Compound  Symmetry  Functional  Remark  Energy of formation [eV per atom]
SnSeTe  P63mc  PET-OMAD-S (machine-learned potential)  doubtful: it includes the strain energy of another functional's geometry  -0.1